Within r2SCAN+rVV10, tetragonal La2PbTe(110) surface (P4/mmm) is found to have a vacuum work function of 3.5 eV.

Within GGA-PBEsol, the (210) surface of CaMoO3 (Pnma) is found to have a vacuum work function of 3.8 eV.

Within r²SCAN, orthorhombic La3Zn4Ga4(107) surface (Immm) is found to have a vacuum work function of 3.7 eV.

hexagonal Ir2Ge3(0001) surface (P6_3/mmc) was studied in r²SCAN, where its vacuum work function equals 4.5 eV.